First-principles data

compound & system & method & remark & trap energy ET − EV for the +1/0 transition, with EV of 4H-SiC [eV] & ε(+1/0) relative to the conduction band minimum of 4H-SiC, measured downward [eV] & (+1/0) charge transition level above the a-SiO2 VBM [eV] & CTL (+1/0) depth below the a-SiO2 CBM [eV] \\
\hline
Si_C near the interface of SiO2 on polar 4H-SiC faces, structure model 3 & 3.0 Å into the 4H-SiC from interface 2, the C face, (000-1), of 4H-SiC against SiO2, at a site bonded to 4 Si & HSE & one site in one model; this method missed its lab check & 0.39 & 2.74 & 3.07 & 4.40 \\